First-principles data

Kr [Fm-3m]
functional: r²SCAN+D4
effective mass of electrons: 0.47 m_0
experiment: Kr (solid, Fm-3m): electron mass = 0.5 m_e (from Wannier series of methyl iodide impurity, impurity absorption spectra)